Simulation summary

[rev-vdW-DF2] Au(111) (clean surface), ordered monolayer of the phosphonic acid C6H2F5O3P (R-PO(OH)2 → RPO3H* + ½ H2, R = pentafluorophenyl) (remark: this kind of calculation missed its lab check; without the herringbone reconstruction): optimal packing density among 2.75, 3.43 and 3.92 (lowest energy per molecule) = 3.92 molecules/nm²
[r²SCAN+rVV10 on rev-vdW-DF2 geometries] WO3(001) (monoclinic, clean surface), ordered monolayer of the phosphonic acid C11H26NO3P (R-PO(OH)2 → RPO3H* + H*, R = 11-aminoundecyl, H* on a surface anion) (remark: this kind of calculation missed its lab check; at one density or more, protons moved, so the layer isn't quite the equation's product): preferred areal density based on per-molecule energy (1.84 versus 3.69) = 3.69 molecules/nm²
[rev-vdW-DF2] Pt(111) (clean surface), ordered monolayer of the alcohol C18H38O (R-OH → RO* + ½ H2, R = octadecyl) (remark: this kind of calculation missed its lab check): optimal packing density among 3.75, 4.28 and 5 (lowest energy per molecule) = 3.75 molecules/nm²
[BEEF-vdW on rev-vdW-DF2 geometries] (0001) face of α-quartz (SiO2) carrying 9.7 geminal silanol groups per square nanometre, ordered monolayer of the aminosilane C10H12F5NSi (O-H* + R-SiMe2(NMe2) → O-SiMe2R* + HNMe2, R = pentafluorophenyl) (remark: this kind of calculation missed its lab check; at one density or more, includes a rearrangement of the surface): optimal packing density among 1.95, 2.44 and 3.25 (lowest energy per molecule) = 1.95 molecules/nm²